Calculated properties

- Pb5Sn2Si in P3m1: PET-OMat-S (machine-learned potential) second-order elastic constant C44 9.61 GPa, Voigt-Reuss-Hill Poisson ratio ν_VRH 0.377, longitudinal sound velocity v_l (polycrystalline) 2.428 km s⁻¹, shear sound speed (polycrystalline) 1.078 km s⁻¹, Θ_D (elastic) 107.3 K
- Mo2ScB6 in P6/mmm: GGA-PBEsol lowest q = 0 optical phonon frequency ν_opt (minus sign if imaginary) 189.1 1/cm
- PbB2O3F2 in P31m: rVV10 atomic volume 11 Å^3/atom
- Tl3KF4 in Pm: mBJ (remark: doubtful) directional harmonic mean hole mass ⟨1/m_h*⟩⁻¹ 1.814 m_0
- Fr3CsAt4 in Im-3m: r2SCAN+D3(BJ)-ATM directional harmonic mean hole mass ⟨1/m_h*⟩⁻¹ 0.875 m_0, largest normal-mode wavenumber at the simulation cell's Brillouin-zone center 54.77 1/cm, E_mix (ref. FrAt and CsAt, both Pm-3m) 0.590 meV/atom
- LaSc2Al3 in P4/mmm: r²SCAN atomic volume 22 Å^3/atom
- B2 AlIr in Pm-3m, +2.25% biaxial strain in the (110) plane, other dimensions held: MACE-MPA-0 (machine-learned potential) elastic strain energy 23.36 meV/atom, average in-plane stress (tensile positive) 11.28 GPa
- HfAg5 in P-62m: PET-OMAD-S (machine-learned potential) bulk elastic modulus 123 GPa
- Ti2SnS6 in C2/m: r2SCAN+rVV10 ΔH_f -1.2 eV per atom
- VTe2 in P-3m1: PBEsol+DMFT largest paramagnetic-state d-shell local moment at long times 1.224 μ_B, largest instantaneous d-shell moment m_inst 2.203 μ_B, quasiparticle mass renormalisation 2.214
- ZnSrSi2N4 in I-4: HSE calculated E_g 3.1 eV
- ordered Hf0.5Ti0.5Te2 in P2/m: r2SCAN+D3(BJ) electronic DOS in a window of about ±0.2 eV centered on the Fermi energy 0.323 states/eV per atom